Within DD-r²SCANH with spin-orbit coupling, monoclinic AuLi3Na2O4 in C2/m is found to have a calculated electronic band gap of 5.28 eV.